First-principles data

[LC-ωPBE-D3(BJ)/SMD//B3LYP-D4] aqueous cleavage of the Si-O bond of Si(OH)2-O in the ring Si(OH)2O(SiH2O)3 (a cluster model of SiO2) by water (helped by H3PO4), associative alternative to the lowest reaction path identified, at 1 M etchant with 3 more explicit waters (remark: this method missed its lab check): Gibbs energy barrier at 25 °C (largest rise from the reactants or any minimum reached first) = 87.6 kJ/mol
[PBE0-D3(BJ)/SMD//B3LYP-D4] breaking of the Ge-Si bond in a cluster model of SiGe, GeH(SiH3)F-SiH3, on reaction with F⁻ in the aqueous phase, 3 added explicit waters, c(etchant) = 1 mol/L, direct no-adduct path instead of the lowest path located (remark: this method missed its lab check; rough, as a constrained structure stands in for a saddle; ωB97M-V's barriers for Ge and SiGe are far above those from measured etch rates): Gibbs energy barrier at 25 °C (largest rise from the reactants or any minimum reached first) = 145.8 kJ/mol